First-principles data

tetragonal InAl2P2As (I-4m2); mTASK; m_e*: 0.34 m₀
orthorhombic TiMoC (Pmn21); PET-OMAD-S (machine-learned potential); formation energy from the elements: -0.56 eV per atom
B11 TiAu (P4/nmm); r2SCAN; N(E) within ~0.2 eV of E_F: 0.496 states/eV per atom; mean magnitude of the group velocity on the Fermi surface: 4.342 10⁵ m/s; free-carrier plasma energy averaged over all directions: 4.077 eV; ħω_p,ab: 4.516 eV; Drude plasma energy ħω_p along the c axis: 3.011 eV; direction-averaged resistivity scaling figure of merit (ρ_0λ): 14.07 10⁻¹⁶ Ω m²
rhombohedral SrB2PtO6 (R-3), (11-20) biaxial strain, ε = +1%; PBEsol; strain energy: 1.365 meV per atom; average in-plane normal stress (+ tensile, − compressive): 1.905 GPa
hexagonal BaRh6Si4 (P-6m2); r2SCAN; formation energy from the elements: -0.83 eV per atom
trigonal In3As2Sb (P3m1); r²SCAN-L; atomic volume: 31.0 Å³ per atom
tetragonal TiPtPd2 (P4/mmm); LDA (remark: doubtful: the average over energy may be far from the value at the Fermi level itself, and can even change the other way); N(E) within ~0.2 eV of E_F: 0.390 states/eV per atom; mean magnitude of the group velocity on the Fermi surface: 2.463 10⁵ m/s
TiCrRu5Ir (Amm2), at 16 GPa; PBEsol; N(E) within ~0.2 eV of E_F: 0.968 states/eV per atom
monoclinic Ti4CO (P2/m); HSE06 (remark: without LO-TO splitting); highest phonon wavenumber at q = 0 (without LO–TO splitting): 666 cm⁻¹
orthorhombic MoIrAl (Imma); PBEsol+DMFT; max. long-lived d moment (PM state): 0.125 μ_B; largest instantaneous d-shell magnetic moment: 1.764 μ_B; quasiparticle mass renormalization: 1.076
GaBiCl6 (P312); mTASK; calculated minimum direct band gap: 4.977 eV
Mg2Cd2BeSe5 (Imm2); r2SCAN; theoretical density: 4.466 g/cm3; mean NN distance: 2.458 Å; lattice constant a: 4.110 Å; unit-cell parameter b: 20.93 Å; c: 5.856 Å; average Be-site bond length (4 nearest neighbors): 2.316 Å
MgZnHfTiN4 (P2/m); r2SCAN (remark: doubtful); mean clamped-ion dielectric constant: 9.508; zero-frequency electronic refractive index (directional average): 3.084
orthorhombic MgAg3 (Pmmm); r2SCAN; λ_e-ph: 0.209; mean free path of electrons at 300 K: 27.62 nm
cubic LiTiPdIn (F-43m); BEEF-vdW; bulk elastic modulus: 99 GPa
MgRh2NiC (P4/mmm), -0.8% biaxial strain in the (110) plane; HISS; calculated band gap: 0.00 eV
cubic FrCs3At4 (Im-3m); r²SCAN+D3(BJ)-ATM; hole eff. mass (directional harmonic avg.): 0.839 m₀; maximum phonon frequency at Γ (simulation cell): 58.87 cm⁻¹; energy of mixing ΔE_mix (reference states: FrAt and CsAt, both in space group Pm-3m): 0.653 meV per atom
TiSi4C5 (I-4m2); PET-MAD-S 1.6+D3(BJ) (machine-learned potential); formation energy from the elements: -0.30 eV per atom
orthorhombic Pb3S2Se (Immm); OFR2 (remark: doubtful); m_e*: 0.15 m₀
Cs2SiH6 (Fm-3m); AFQMC; cohesive energy per atom: 2.543 eV per atom
ZrNbGe2Sb2 (P4mm); MS-PBEl; formation energy from the elements: -0.54 eV per atom
Y2VPO8 (I-4m2); r2SCAN; wavenumber of the lowest-lying optical phonon at the Brillouin zone centre (negative if imaginary): 98.41 cm⁻¹; κ_l,avg (300 K): 9.101 W/mK; κ_L (⊥ c, 300 K): 7.867 W/mK; lattice thermal conductivity in the c direction at 300 K: 11.57 W/mK; direction-averaged lattice contribution to the thermal conductivity at 300 K with every element isotopically pure: 9.112 W/mK
Mg5AsP7 (Cm); PET-OMAD-S (machine-learned potential); formation energy from the elements: -0.42 eV per atom
trigonal Ta5W (P-3m1), under an applied pressure of 16 GPa; vdW-DF3-opt2; wavenumber of the lowest-lying optical phonon at the Brillouin zone centre (negative if imaginary): 112.4 cm⁻¹
AlGaSb2O8 (P2), -1% biaxial strain in the (001) plane; PBEsol; strain energy: 2.423 meV per atom; average in-plane normal stress (+ tensile, − compressive): -3.810 GPa
hexagonal niobium monosulfide (P-6m2), (10-10) biaxial strain, ε = -1%; SevenNet-0 (machine-learned potential); wavenumber of the lowest-lying optical phonon at the Brillouin zone centre (negative if imaginary): 219.5 cm⁻¹
rhombohedral Hf2GaC (R-3m), uniaxially strained by +1.5% along [11-20]; HSE06; atomic volume: 16.4 Å³ per atom
K2Li4LaAcAs4 (C2/m), +1% biaxial strain in the (001) plane, other dimensions held; PBEsol; wavenumber of the lowest-lying optical phonon at the Brillouin zone centre (negative if imaginary): 65.65 cm⁻¹
monoclinic Tl2ZrCl4IBr (Cm), (001) biaxial strain, ε = +3%; vdW-DF3-opt1; atomic volume: 30.7 Å³ per atom
orthorhombic Ti2TaGe2Si4 (C222); optPBE-vdW; formation energy from the elements: -0.36 eV per atom
tetragonal V8Au (I4/mmm), (001) biaxial strain, ε = +1%; r2SCAN; N(E) within ~0.2 eV of E_F: 0.973 states/eV per atom; strain energy: 2.299 meV per atom; average in-plane normal stress (+ tensile, − compressive): 2.739 GPa
monoclinic Rb2HOBr (P21/m), uniaxially strained by +0.5% along [001]; PBEsol; low-frequency dielectric constant: 6.7